Calculated properties

| compound | space group | case | theory | remark | result |
|---|---|---|---|---|---|
| amorphous In-Ga-Zn-O (In:Ga:Zn = 2:1:2) | - | Zn atom (neighbours O at 1.90, 2.01 and 2.03 Å; H at 1.57 Å; nearest metal Zn at 2.79 Å; 1.57 Å from the defect) at an O vacancy with one H 3.2 Å away (charge -1; as H on metal; the missing O was bonded to 1 In, 1 Ga and 2 Zn; the metals nearest to the vacant site are Ga at 1.5 Å, In at 1.9 Å, Zn at 2.2 Å, In at 3.0 Å and In at 3.6 Å) | HSE06 ΔSCF on r²SCAN geometries | not checked against measurements; a learned potential made the glass; metals trap two of the electrons, and in HSE06 such forms are almost never as stable as charge +1; without the cell's charged background, about 0.2 eV higher per unit of positive charge | core-level Zn 2p binding-energy shift (relative to its element's mean in the defect-free film) 0.18 eV |
| bare (100) face of Si with tilted dimers in p(2×2) periodicity | - | one impact of a neutral 25 eV N atom, perpendicular impact, aimed 1.79 Å laterally from a surface Si at the very top and 0.84 Å from a deeper Si 1.4 Å beneath the top, 0 K slab, at the instant of greatest force on the projectile | RPBE on r²SCAN geometries | not checked against measurements; one trajectory, not a mean | potential energy (relative to the slab at rest and the projectile far away) 6.98 eV |
| α-cristobalite SiO$_2$(101) slab with 4.9 single Si–OH groups per square nanometer of surface | - | reaction O-H* + Al(acac)3 → O-Al(acac)2* + Hacac (first ligand exchange), in-plane supercell area of 1.63 nm² | r²SCAN+rVV10 | - | length of the new Al-O bond in the product 1.74 Å |
| free-standing ($\bar{1}$11) slab of monoclinic (P21/c) ZrO$_2$ with 6 cation layers | - | unpassivated, 1 Ge on Zr sites per 44 Å² surface cell, dopants in the top cation layer | r²SCAN+rVV10 | not checked against measurements | mean change on doping in the bond vectors of cation layer 1 (counted from the face near the dopants) 0.54 Å; mean change on doping in the bond vectors of cation layer 2 (counted from the face near the dopants) 0.20 Å; mean change on doping in the bond vectors of cation layer 3 (counted from the face near the dopants) 0.08 Å; mean change on doping in the bond vectors of cation layer 4 (counted from the face near the dopants) 0.03 Å; mean change on doping in the bond vectors of cation layer 5 (counted from the face near the dopants) 0.01 Å; mean change on doping in the bond vectors of cation layer 6 (counted from the face near the dopants) 0.01 Å |
| non-crystalline LaAlO$_3$ | - | one H2O molecule, at the saddle point of the hop through one cell's limiting aperture, centered 1.14 Å from the closest atom of the undeformed glass, nearest contact H–O 1.40 Å | r²SCAN+rVV10 | a learned potential made the glass; bonds of the glass change; for the intact gas, which may also react with the glass; the gas reacts beyond the saddle; one of the path's saddles is unconfirmed, so the barrier may be too low; a lower path may be missing | Bader charge of the molecule -0.16 e; longest bond length in the molecule 1.038 Å; largest displacement of an atom of the glass 1.23 Å; strain energy of the glass 2.48 eV |
| gas-phase reaction MoO$_2$I$_2$ + H$_2$O$_2$ → MoO$_2$(OOH)I + HI | - | - | transition-state theory with Eckart tunneling on CCSD(T)//ωB97X-D3(BJ) | the same calculation in ωB97M-V missed its lab check on rates; its basis overbinds saddles with such heavy atoms, so the barrier is probably too low | log10 of the rate constant in cm³ molecule⁻¹ s⁻¹ (100 °C, high-pressure limit) -21.2; log10 of the rate constant in cm³ molecule⁻¹ s⁻¹ (200 °C, high-pressure limit) -19.9; log10 of the rate constant in cm³ molecule⁻¹ s⁻¹ (300 °C, high-pressure limit) -19.0; log10 of the rate constant in cm³ molecule⁻¹ s⁻¹ (400 °C, high-pressure limit) -18.3 |
| zinc blende Ge$_{0.5}$Si$_{0.5}$ | - | $\mathrm{Ir_{Ge}}$ center, ordered cell, neutral defect with 1 unpaired spin | HSE06 | from a small supercell, whose images affect the defect strongly | distance from Ir to Si (the 4 nearest Si) 2.31 Å; stretching force constant between Ir and Si (the 4 nearest Si) 10.6 eV/Å² |
| reaction of H$_3$O⁺(aq) with the SiO$_2$ model cluster Si(OH)F$_2$-OSiH$_3$ that hydrolyzes the Si–O bond | - | 1 M etchant, 4 more waters treated explicitly, associative channel | ωB97M-V/SMD//B3LYP-D4 | this method missed its lab check; in ωB97M-V/SMD it lies below a neighboring minimum, so is no barrier from that side; probably too high, as the hydronium must stay beside the bond | Gibbs energy of the second transition state relative to the separated reactants (H transfer, 25 °C) 50.8 kJ/mol; Gibbs energy of the third transition state relative to the separated reactants (H transfer, 25 °C) 53.5 kJ/mol |
| gas-phase reaction RuH$_2$Cl$_2$ + H$_2$ → RuH$_3$Cl + HCl | - | - | PBE0-D3(BJ)//ωB97X-D3(BJ) | the same calculation in ωB97M-V missed its lab check on transition metals' reaction enthalpies; a species has a lower, rearranged form; a species is a high-lying singlet, not what would really form | reaction enthalpy at 298 K 112.8 kJ/mol |
| aqueous half-reaction [Ce(NO3)(H2O)8]³⁺ + e⁻ ⇌ [Ce(NO3)(H2O)7]²⁺ + H2O | - | ligand, in any protonation state: nitrate | ωB97M-V/SMD//B3LYP-D4 with no outer waters and a literature proton hydration energy | this method missed its lab check; the method's mean absolute error on like measurements is 0.49 V | standard reduction potential vs SHE 2.97 V |
| hafnium silicate (HfSiO$_4$) | I4$_1$/amd | $\mathrm{F_{O}}$-$\mathrm{La_{Hf}}$ complex, charge 0, Cs symmetry, atom: the defect's F, with 1 Si, 1 La and 1 Hf as neighbours | r2SCAN | - | single-atom (Einstein) wavenumber (stiffest axis, with all other atoms held) 687 cm-1; single-atom (Einstein) wavenumber (middle axis, with all other atoms held) 298 cm-1; single-atom (Einstein) wavenumber (softest axis, with all other atoms held) 195 cm-1 |
| hexagonal lanthanum oxide | - | $\mathrm{Al_{La}}$-$\mathrm{N_{O}}$ complex, charge 0, spin 1/2, on the O site with 6 La at a mean 2.73 Å, about Cs symmetry, nucleus: La with 6 O at 2.39 to 2.74 Å and 1 N at 2.43 Å, 2.43 Å from the atom with the most spin | HSE06 | this charge is never the stable one; the isotropic part lacks core polarization | principal ¹³⁹La hyperfine value (smallest in size) 202 MHz; principal ¹³⁹La hyperfine value (middle in size) 203 MHz; principal ¹³⁹La hyperfine value (largest in size) 387 MHz |
| monoclinic gallium oxide | - | $\mathrm{Na_{Ga}}$ center, Ga site, CN = 6 (O), d$_{avg}$ = 2.00 Å, M = 1 μB (q = +1), 0 μB (q = 0) | DD-r²SCAN | the host also self-traps holes; such barriers missed their lab check, and real ones can be far lower | Marcus capture barrier (hole capture at charge 0) 0.02 eV |
| fluorine-on-oxygen substitutional defect in amorphous indium-gallium-zinc oxide (In:Ga:Zn molar ratio of 1:2:1) | - | on a threefold-coordinated O site with Ga (1.82, 1.90 Å) and In (2.20 Å) neighbors in the pristine host | HSE06 (relaxed in HSE06) | a learned potential made the glass; not checked against measurements; one site in one model | Fermi level, counted upwards from the conduction band minimum, at which the ion takes two electrons and parts into a neutral O vacancy and a distant ion (charge +1) 0.39 eV |
| an extra Mo atom in amorphous ZrSiO4 | - | charge 0, mean over cells | r2SCAN | a learned potential made the glass | Bader charge of Mo (at the start of migration) 0.85 e; net spin moment (at the start of migration) 2 μB; distance from Mo to its nearest atom (at the start of migration) 2.05 Å; strain energy of the glass (at the start of migration) 2.52 eV |
| transfer of H from adsorbed Mo(N(CH$_3$)$_2$)4 to the surface, giving Mo(CH$_3$NCH$_2$)(N(CH$_3$)$_2$)3* and H*, on Mo(321) carrying 6.6 CO per nm² | - | in-plane cell area 1.67 nm² | r²SCAN+rVV10//rev-vdW-DF2 | the same calculation in rev-vdW-DF2 missed its lab check on clean surfaces' barriers; the layer rearranges into a higher form than its reference, and a lower one may exist | activation barrier from the adsorbed reactant 0.58 eV |
| Ag on 1L 1T-ZrS$_2$ (one adsorbed atom) | - | - | HSE06+D3(BJ)//r²SCAN+rVV10 | the same calculation in r2SCAN+rVV10 missed its lab check on metal adatoms; the program warned about an electronic state; may depend on the cell and k-mesh | adsorption energy from the free atom (negative if bound) -1.609 eV |
| wurtzite aluminum nitride | - | $\mathrm{Zr_{Al}}$ center, charge -1, spin 1, about C3v symmetry, nucleus: Al with 4 N at 1.85 to 1.92 Å, 3.35 Å from the atom with the most spin, mean of 3 alike | HSE06 | the isotropic part lacks core polarization | principal ²⁷Al hyperfine value (smallest in size) 3.43 MHz; principal ²⁷Al hyperfine value (middle in size) 3.77 MHz; principal ²⁷Al hyperfine value (largest in size) 4.38 MHz |
| hafnium diboride (HfB$_2$) | P6/mmm | Re diffusing by the vacancy mechanism, substituting for Hf, as a complex with a vacant Hf site | PBEsol on r²SCAN geometries | not checked against measurements; may not be converged with the cell's size | solute-vacancy binding energy (positive if they attract) 0.82 eV |
| silicon dangling bond with two N neighbors and one O neighbor, near the interface between Si(001) and Si$_2$N$_2$O | - | 3.4 Å into the amorphous Si2N2O from interface 2, total charge 0, reaction: Si• + HF → Si-F + H | HSE06 | one path at one site in one model; the released atom ends up bonded, not free; an end point may not be fully relaxed; more than one step, with one saddle converged; not checked against measurements | energy of the transition state relative to the neutral dangling bond alone and HF in the gas 1.53 eV |
| otherwise adsorbate-free InN(11$\bar{2}$0) surface | - | reaction NH3(g) + H* → NH2* + H2(g) (exchange with a surface group; the molecule's H atom bonds to the surface group's H atom, and the rest of the molecule stays on the surface) at a surface In atom, A = 1.40 nm² per surface cell | r²SCAN+rVV10 | the saddle covers only a later part of the step | H-H distance at the transition state (a bond that the reaction forms) 0.78 Å; N-H distance at the transition state (a bond that the reaction breaks) 2.12 Å; In-H distance at the transition state (a bond that the reaction breaks) 3.87 Å; lower bound on the transition state's imaginary frequency 96 cm-1 |
| borosilicate glass with 4 B per 15 Si and one extra Ir atom | - | mean over the most stable site of each cell | PBEsol on r²SCAN geometries | not checked against measurements; the glass is a bond-switching model; inside a band | transition level above valence band (+3/+2) -0.60 eV |
| aqueous cleavage of the Si-Si bond of SiH-Si at a corner of a ten-atom cage cut from silicon and capped with H, as on a (111) face (a cluster model of silicon) by water (helped by H3PO4) | - | 1 M etchant, 3 more waters treated explicitly, associative channel | ωB97M-V/SMD//B3LYP-D4 | this method missed its lab check; the change with temperature is unreliable | Gibbs energy barrier at 80 °C (largest rise from the reactants or any minimum reached first) 168.6 kJ/mol; log10 of the Eyring rate per bond in s⁻¹ (80 °C, 1 mol/L of etchant) -12.1; Gibbs energy barrier at 160 °C (largest rise from the reactants or any minimum reached first) 183.3 kJ/mol; log10 of the Eyring rate per bond in s⁻¹ (160 °C, 1 mol/L of etchant) -9.1 |
| gas-phase dissociative ionization e⁻ + Si(NMe2)3(NEtMe) → Si(NMe2)2(NEtMe) + NMe2⁺ (rearranged) + 2 e⁻ | - | - | ωB97M-V//ωB97X-D3(BJ) | not checked against measurements | thermochemical threshold energy at 0 K 10.09 eV |